First-principles data

| Crystal | Space group | Case | Method | Remark | Result |
|---|---|---|---|---|---|
| Si | - | gold–chromium complex (Au_Si–Crᵢ), charge 0, spin 3/2, about C3v symmetry, nucleus: Si with 4 Si at 2.32 to 2.35 Å, 4.83 Å from the atom with the most spin, mean of 3 alike | HSE06 | may be spin-contaminated; sensitive to the k-mesh; the isotropic part lacks core polarization | principal ²⁹Si hyperfine value (smallest in size) -6.22 MHz; principal ²⁹Si hyperfine value (middle in size) -6.62 MHz; principal ²⁹Si hyperfine value (largest in size) -6.69 MHz |
| WSSe bilayer on the AbA BcB-to-AbA CaC sliding path, upper layer Se-W-S and lower layer S-W-Se (bottom to top) | - | under -4% biaxial strain, stacking listed bottom to top, anions in uppercase | LDA | not checked against measurements | 2D elastic constant C11 of one layer 199.5 N/m; 2D elastic constant C12 of one layer 35.3 N/m |
| a-InZnO (In:Zn = 1:2) | - | O atom (bonded to 4 Zn at 1.93 to 2.17 Å), no defects, quench #3 | r²SCAN | such values missed their lab check; a learned potential made the glass | quadrupole coupling C_Q of ¹⁷O -2.60 MHz; field-gradient asymmetry η 0.55 |
| initially bare Si-Co-Si-trilayer-terminated CoSi₂(111) after adsorption of 12.8 Cl per nm² | - | lateral cell area of 1.10 nm² | r2SCAN+rVV10 | a rebuilt layer, which a real surface needn't reach | number of broken back bonds in the cell 9 |
| a-InGaO (In:Ga = 1:5) | - | H atom (neighbours Ga at 1.56 Å (which has 3 O), In at 2.29 Å (5 O); nearest O at 2.69 and 2.73 Å) at an O vacancy holding one H (charge +1; as H on metal; the missing O was bonded to 1 In and 2 Ga; nearest metals Ga at 1.8 Å, In at 2.3 Å, Ga at 3.0 Å, Ga at 3.6 Å and Ga at 3.7 Å) | r²SCAN | such values missed their lab check, which had only other elements; a learned potential made the glass; includes a lasting rearrangement of the glass | quadrupole coupling C_Q of ²H 0.080 MHz; field-gradient asymmetry η 0.13 |
| interstitial H in amorphous In-Sn oxide (In:Sn = 5:1) | - | 155-atom sample no. 5 | DD-PBE0 | a learned potential made the glass; the activation energy is too high, to judge by measurements on In-Ga-Zn oxides | long-range migration barrier from the deepest site (charge +1) 1.40 eV |
| 2H-WS2 (P63/mmc) with Cl on 1% of the S sites (3.7×10²⁰ cm⁻³) | - | bulk layered crystal, periodic array of neutral dopants, at the undoped r2SCAN+rVV10 lattice, site symmetry m, no spin-orbit coupling | TASK on r2SCAN+rVV10 geometries | not checked against measurements; another form is close in energy, and other methods may prefer it | shift of the valence band edge on doping (aligned at the host's cores) -0.008 eV; spectral weight kept by the valence band edge 99 %; share of the valence band edge on Cl 0.1 %; spin splitting of the valence band edge (minority minus majority) 0.012 eV; shift of the conduction band edge on doping (aligned at the host's cores) -0.037 eV; spectral weight kept by the conduction band edge 75 % |
| the reaction Rh(cod)(Cp)* + O* → Rh(cyclo[CH2CH2CHCHCH2CHCHCH])(Cp)* + OH* on Rh(111) precovered with 7.6 O per nm² | - | 1.57 nm² cell, cod: 1,5-cyclooctadiene | harmonic transition-state theory on optB88-vdW//rev-vdW-DF2 | the same calculation in rev-vdW-DF2 missed its lab check on clean surfaces' barriers; the layer rearranges into a higher form than its reference, and a lower one may exist; the layer has a lower arrangement that the search missed; the search may have missed a lower arrangement of the layer; may be too fast, as any rise to the separated fragments isn't counted | log10 of the forward rate constant in s⁻¹ (200 °C, per site at unit coverages) 5.1; log10 of the forward rate constant in s⁻¹ (300 °C, per site at unit coverages) 6.6; log10 of the forward rate constant in s⁻¹ (400 °C, per site at unit coverages) 7.6 |
| C on O's site with added H near the interface of amorphous SiO2 on amorphous InGaZnO4 | - | 6.7 Å into the amorphous InGaZnO4 from interface 2 | HSE06 | one site in one model; includes a wider rearrangement of the stack; an unsure charge correction; its depth differs with its charge; the passivant doesn't stay bonded at the defect; a nearby site is lower; a lower state of another sort isn't counted; not checked against measurements | binding energy (positive if bound) relative to interstitial H 6.0 Å into the amorphous InGaZnO4 (Fermi level at the VBM of amorphous InGaZnO4) -0.23 eV; binding energy (positive if bound) relative to interstitial H 6.0 Å into the amorphous InGaZnO4 (Fermi level at mid-gap of amorphous InGaZnO4) -0.23 eV; binding energy (positive if bound) relative to interstitial H 6.0 Å into the amorphous InGaZnO4 (Fermi level at the CBM of amorphous InGaZnO4) -0.23 eV |
| gaseous BF2(NH2) | - | name: aminodifluoroborane | G0W0@ωB97X-D3(BJ)//ωB97X-D3(BJ) | - | binding energy of occupied level 7 (counted from the highest, with levels of like energy grouped) 19.0 eV; binding energy of occupied level 8 (counted from the highest, with levels of like energy grouped) 19.9 eV |
| bare C54-TiSi2(001) | - | Si atom (bonded to H and 3 N) of intact adsorbed SiH(NMe2)3, coverage 0.64 per nm² | PBEsol ΔSCF on r2SCAN+rVV10 geometries | not checked against measurements; the thin slab distorts; the surface is metastable, as it has a lower form; the hole is probably overscreened in this small cell | core-level Si 2p3/2 binding-energy shift (relative to Si bonded to H and 3 N in gaseous SiH(NMe2)3, after adding the adsorbate-free surface's work function) -0.42 eV |
| near-interface As dangling bond back-bonded to one Al, one Ga and one In in Al₂O₃/As-terminated In₀.₅Ga₀.₅As(001) | - | 1.1 Å into the In0.5Ga0.5As from interface 1, the upper As-terminated (001) face of In0.5Ga0.5As against Al2O3, total charge 0, reaction: among the atoms of As-H + HF, a step that breaks As-H, Al-O and F-H and forms As-As, O-Al, O-Al, Al-O, Al-O and H-H | HSE06 | one path at one site in one model; a more direct path may be much lower; an end point may not be fully relaxed; may include a change elsewhere in the stack; not checked against measurements | energy of the transition state relative to the neutral passivated site alone and HF in the gas 0.55 eV |
| cleavage of the CoCl(CO)₂–CO bond in gas-phase CoCl(CO)₃ | - | - | CCSD(T)//ωB97X-D3(BJ) | not checked against measurements; some of this molecule's thresholds have a large triples correction; a ground state's spin is unsure | bond dissociation energy at 0 K 1.05 eV |
| H₃O⁺-assisted cleavage of the Hf–O bond by HF in water for the Hf(OH)F₂-OHf(OH)₃ cluster model of HfO₂ | - | 3 additional explicit water molecules, 1 M preassociated etchant, incoming ligand binds to the metal first | ωB97M-V/SMD//B3LYP-D4 | this method missed its lab check; includes the metal's uptake of water; the metal may hold too few waters; forms with a further bridge, which can be much lower, were left out | Gibbs energy of the reactant complex relative to the separated reactants (25 °C) -174.7 kJ/mol; Gibbs energy of the first intermediate relative to the separated reactants (with the bond whole and a new group other than water on the metal, 25 °C) -208.6 kJ/mol; Gibbs energy of the second transition state relative to the separated reactants (2 H transfers, 25 °C) -165.0 kJ/mol; Gibbs energy of the second intermediate relative to the separated reactants (with the bond whole and a new group other than water on the metal, 25 °C) -217.0 kJ/mol; Gibbs energy of the third transition state relative to the separated reactants (Hf-O breaks, 25 °C) -160.1 kJ/mol; Gibbs energy of the product complex relative to the separated reactants (25 °C) -198.0 kJ/mol |
| Cu(Me-amd) adsorbed on Al-terminated θ-CuAl2(001) precovered with 16.4 H per nm² | - | 1.46 nm² cell, Me-amd: N,N'-dimethylacetamidinate | rev-vdW-DF2 | the surface itself rearranges; the layer rearranges into a higher form than its reference, and a lower one may exist; an adsorbed state may be short-lived; it may split as it lands; the search may have missed a lower arrangement of the layer; may include a further rebuilding of the surface | shortest bond from adsorbate Cu to surface Al 2.38 Å; shortest bond from adsorbate Cu to surface Cu 2.50 Å; shortest bond from adsorbate N to surface Al 2.00 Å; longest C-N bond length within the adsorbate 1.48 Å; C-C bond length within the adsorbate 1.50 Å; Cu-N bond length within the adsorbate 2.10 Å |
| CdSe (cadmium selenide) | P6₃mc | He interstitial at the (0001) I2 stacking fault, charge state 0, relative to its most stable bulk site | r2SCAN (VASP) | not checked against measurements | site energy (1.3 Å from the fault's middle towards the cation face, beside 4 Cd) 0.105 eV; site energy (1.3 Å from the fault's middle towards the anion face, beside 4 Se) 0.238 eV; site energy (2.2 Å from the fault's middle towards the anion face, beside 4 Cd) 0.106 eV; site energy (2.2 Å from the fault's middle towards the cation face, beside 4 Se) 0.237 eV |